Computed values

α-cristobalite SiO2(101) with a single-silanol density of 4.9 nm⁻², band of the Si-O stretch of OH bonded to Hf and Si (one mode per cell) at the reacting site after the step Ge-O-H* + HfCl4 → Ge-O-HfCl3* + HCl (earlier: GeCl4 binds at O-H and loses Cl as HCl, then H2O replaces the grafted group's Cl with OH, releasing HCl (three times)), cell area 1.6 nm²
functional: rev-vdW-DF2
remark: not checked against measurements; the product may have lower forms; less sure, as it couples to atoms that were held
IR intensity per cell with the field normal to the surface: 11 km/mol

Si dangling bond back-bonded to one Ge, one O and one Si near the interface of HfO2/SiO2 on Si0.5Ge0.5(001) pseudomorphically strained to Si, 0.7 Å into the Si0.5Ge0.5 from interface 1, the upper (001) face of Si0.5Ge0.5 against SiO2, total charge 0, reaction: Si• + NH3 → Si-NH2 + H
functional: HISS
remark: one path at one site in one model; the molecule starts bonded to another atom; the released atom ends up bonded, not free; more than one step, with one saddle converged; not checked against measurements
forward activation energy: 3.07 eV

beta-silicon nitride, (Mg_Si–Si_N) defect complex, energetically preferred configuration in each charge state
functional: HSE06
remark: not checked against measurements
relaxation volume at charge +3, Fermi level at the top of the valence band: 1.1 Å3
relaxation volume (charge state +3, electron reservoir at the CBM): 7.7 Å3
change in formation energy per unit tensile biaxial strain in the (001) plane for charge state +3 with the Fermi level at the valence band maximum: -221 meV/%
strain derivative of the defect formation energy for uniaxial stress along [100] (tensile strain positive), charge state +3, EF at the VBM, minimum over defect orientations: -132 meV/%
max. dE_f/dε over orientations (uniaxial stress ∥ [100], tensile ε > 0, q = +3, EF = E_VBM): 40 meV/%

c-silicon, (Au_Si–Fe_i) defect complex, energetically preferred configuration in each charge state
functional: HSE06
remark: the spin is unsure
formation energy change ΔE_form at the VBM for defect charge +1 and a -1.5% hydrostatic change in cell volume: 80 meV
formation energy change ΔE_form at the VBM for defect charge +1 and a +1.5% hydrostatic change in cell volume: -79 meV
formation energy shift for q = +1 at EF = EV under -2% in-plane biaxial strain on (001), energetically preferred orientation: 55 meV
formation energy shift for q = +1 at EF = EV under +2% in-plane biaxial strain on (001), energetically preferred orientation: -97 meV
strain-induced shift in formation energy for the lowest-energy defect orientation, uniaxial stress along [110], -1% strain, q = +1, EF = E_VBM: 32 meV
strain-induced shift in formation energy for the lowest-energy defect orientation, uniaxial stress along [110], +1% strain, q = +1, EF = E_VBM: -53 meV

bare Mo(110), band of the rock of CH3 bonded to Al and Mo (the higher in wavenumber of 2 such; one mode per cell) at the reacting site after the step AlHMe2 → AlMe2* + H*, 1.1 nm² cell
functional: PBEsol
remark: not checked against measurements; the product may have lower forms
IR intensity per cell with the field normal to the surface: 0.1 km/mol

an extra Re atom in amorphous Ti37Al27C36, relaxed from the largest voids, mean over sites
functional: RPBE on r²SCAN geometries
remark: the same calculation in r2SCAN missed its lab check; a learned potential made the glass; an estimate, as the glass settled further at some sites; single hops understate the barrier to diffusion
E_sol at the TS of the minimum-barrier hop (vs. bulk Re): 1.39 eV

low-density a-InGaZnO4 model with ρ = 5.24 g·cm⁻³, O atom (neighbours Ga at 1.81 Å (which has 4 O), Zn at 1.93 Å (4 O), In at 2.04 Å (5 O)), pristine, quenched model 5, 1 eV broadening, energies calibrated against the measured ZnO peak
functional: r²SCAN with half a core hole
remark: not checked against measurements; a learned potential made the glass
oxygen K-edge photoabsorption cross section at peak 1 of 3: 0.89 Mb
X-ray absorption cross-section σ at the 2nd of 3 O K-edge peaks: 1.01 Mb
absolute height of the 3rd of 3 oxygen K-edge absorption peaks: 0.93 Mb

cubic diamond (carbon), Hg_C center, charge 0, spin 1, about C2v symmetry, nucleus: Hg with 4 C at 1.91 to 1.96 Å, part of the defect, 1.96 Å from the atom with the most spin
functional: r²SCAN on HSE06 geometries
Voronoi spin population of the atom: 0.274 electrons